First-principles data

Within r2SCAN+D3(BJ), B2 LiMg (Pm-3m) (remark: doubtful: the cell and its end members may not have kept one structure) is found to have an energy of mixing from Li and Mg in the Im-3m structure of -69.57 meV/atom.
intermetallic Li<sub>7</sub>Mg (Im-3m) was studied in PET-MAD-S 1.6 (machine-learned potential), where its energy of mixing from Li and Mg in the Im-3m structure equals -10.99 meV/atom and its Poisson's ratio (Hill average) equals 0.328.